{"compound": "In13Sn3", "space_group": "Amm2, No. 38", "method": "r2SCAN meta-GGA", "DOS at EF with SOC [per eV per atom]": 0.45}
{"compound": "Ca2InMg3Pt2", "space_group": "Cm, No. 8", "method": "r2SCAN meta-GGA", "DOS at EF with SOC [per eV per atom]": 0.52}
{"compound": "Au14CuZn", "space_group": "Amm2, No. 38", "method": "r2SCAN meta-GGA", "DOS at EF with SOC [per eV per atom]": 0.27}
{"compound": "TeTi2Zr", "space_group": "Cmcm, No. 63", "method": "r2SCAN meta-GGA", "DOS at EF with SOC [per eV per atom]": 0.59}
{"compound": "Ba2MgSn4Zn3", "space_group": "P-4m2, No. 115", "method": "r2SCAN meta-GGA", "DOS at EF with SOC [per eV per atom]": 0.23}
{"compound": "CrCuS3Tl", "space_group": "P21/m, No. 11", "method": "r2SCAN meta-GGA", "DOS at EF with SOC [per eV per atom]": 0.35}
{"compound": "CCaLa2Sn", "space_group": "P4/mmm, No. 123", "method": "r2SCAN meta-GGA", "DOS at EF with SOC [per eV per atom]": 0.16}
{"compound": "PtRh5Te8", "space_group": "F-43m, No. 216", "method": "r2SCAN meta-GGA", "DOS at EF with SOC [per eV per atom]": 0.51}